| Crystal | Space group | System | Functional | Remark | Result |
|---|---|---|---|---|---|
| Yb2Eu2Bi2O | I4/mmm | +1.5% (001) biaxial strain | DFT (r2SCAN) | 4f moments left out | spin polarisation of the electronic states near the Fermi level 98.64 %; max. atomic spin moment ms 6.568 μB |
| C18H8B2N4O4 | P-1 | - | optB86b-vdW | doubtful | hole eff. mass (directional harmonic avg.) 1.128 m₀ |
| B2 MgLa | Pm-3m | - | hybrid DFT (HSE06) | - | single-crystal elastic constant C44 38.04 GPa; Poisson's ratio (Hill) 0.224 |
| Rb3AlF6 | I4/m | - | rSCAN | doubtful: it includes the strain energy of another functional's geometry | heat of formation -3.4 eV/atom |